Computed values

orthorhombic NiZr3 (space group Cmcm) was studied in r²SCAN, where its shear modulus equals 36 GPa and its Young's modulus equals 96 GPa.